Calculated properties

The reaction Mo(PhEt)2 → Mo(PhEt)* + PhEt (Mo(PhEt)2 = bis(ethylbenzene)molybdenum) on Al₂O₃ (amorphous, bare surface) (10 Pa gas pressure, 1.11 nm² cell) was studied in transition-state theory on HSE06-D3(BJ)//r2SCAN+rVV10 (remark: r2SCAN+rVV10 missed its lab check on sticking probabilities; a lower path may exist; crowded by its periodic images; from a constrained structure, not a true saddle; includes a rearrangement of the surface; one patch of a glass that a learned potential made; with estimated vibrations), where its log10 of the net rate per site in s⁻¹, ignoring competing reactions (150 °C) equals -4.1, its log10 of the net rate per site in s⁻¹, ignoring competing reactions (250 °C) equals -1.2, its log10 of the net rate per site in s⁻¹, ignoring competing reactions (350 °C) equals -0.2 and its log10 of the net rate per site in s⁻¹, ignoring competing reactions (450 °C) equals -0.6.

The reaction N-H* + Ir(acac)3 → N-Ir(acac)2* + Hacac (Ir(acac)3 = tris(acetylacetonato)iridium) on amorphous Si₃N₄, surface groups: 4.3 NH₂/nm² + 4.3 NH/nm² (10 Pa gas pressure, 2.33 nm² cell) was studied in transition-state theory on optB88-vdW//r2SCAN+rVV10 (remark: not checked against measurements; its edge-sharing tetrahedra may be unusually reactive; one patch of a glass that a learned potential made; the slab has a lower form), where its Arrhenius activation energy of desorption of the gaseous product (250 °C) equals 1.22 eV and its log10 of the rate constant of desorption of the gaseous product in s⁻¹ (250 °C) equals 8.2.

The reaction O-H* + Ru(EtCp)2 → O-Ru(EtCp)* + EtCpH (Ru(EtCp)2 = bis(ethylcyclopentadienyl)ruthenium) at a full inhibitor layer of 1,2,4-triazole (bound by triazole + OH* → C2H2N3* + H2O; 3.4 per nm²), less one molecule per cell, on amorphous SiO2 with 4.1 OH per nm² (1.45 nm² cell, gas at 10 Pa) was studied in transition-state theory on r2SCAN+rVV10 (remark: not checked against measurements; one patch of a glass that a learned potential made; the slab has a lower form; with estimated vibrations), where its log10 of the rate constant of desorption of the gaseous product in s⁻¹ (250 °C) equals 9.3.

Tetrakis(dimethylamido)hafnium adsorbed on a full inhibitor layer of butylphosphonic acid (bound by BuPO3H2 + OH* → PC4H10O3* + H2O; 3.4 per nm²), less one molecule per cell, on amorphous MoO3 with 4.1 OH per nm² (a model of molybdenum's native oxide) (1.46 nm² cell, gas at 10 Pa) was studied in transition-state theory on r2SCAN+rVV10 (remark: not checked against measurements; may be too low, as electrons probably enter the slab's coarsely sampled conduction band; one patch of a glass that a learned potential made; the reference layer relaxed to a lower form; with estimated vibrations), where its log10 of the equilibrium fractional coverage by the intact molecule, ignoring reactions (250 °C) equals 0.0.